First-principles data

TaGe2 (#180), P = 10 GPa by HSE06 (remark: without LO-TO splitting) → highest phonon wavenumber at q = 0 (without LO–TO splitting) 277 cm^-1